transition-state theory on r2SCAN+rVV10 (no better than guessing on published processes) run on pristine Mo(110) compared with an amorphous Si3N4 surface carrying 4.3 NH2 and 4.3 NH groups per nm², initial uptake of MoCl5 after the inhibitor benzenethiol (100 Pa; a layer with a one-molecule gap in each cell wherever it stays), precursor at 10 Pa (remark: this method missed its lab check on sticking probabilities; first steps on ideal surfaces, not a film's selectivity; one patch of a glass that a learned potential made; the slab has a lower form; this approach missed its lab check on selectivity; uptake on Mo(110) may be too high; uptake on Si3N4 may be too high) finished: base-10 logarithm of the uptake rate on Mo(110) relative to Si3N4 at 250 °C = 0.0, base-10 logarithm of the uptake rate on Mo(110) relative to Si3N4 at 400 °C = 0.1, base-10 logarithm of the uptake rate on Mo(110) relative to Si3N4 at 550 °C = 1.4